Ni2AuSn4 (R-3m), (10-11) surface, 10.9 Å film
functional: PBEsol
electronic density of states near the Fermi level (within about 0.2 eV): 0.379 states/eV per atom

TiAl(001) surface (I4₁/amd, No. 141), thickness t = 10.9 Å
functional: MS-B86bl
electronic density of states near the Fermi level (within about 0.2 eV): 0.694 states/eV per atom

HfZrCoAs, (100) film, about 10 Å thick (on the ordered crystal's own axes), with Bi for the outermost As
functional: HSEsol
electronic density of states near the Fermi level (within about 0.2 eV): 0.509 states/eV per atom

Ti₅GeSb₂(101) surface (I4/mcm, No. 140), thickness t = 4.6 Å
functional: r2SCAN+D3(BJ)-ATM
electronic density of states near the Fermi level (within about 0.2 eV): 1.160 states/eV per atom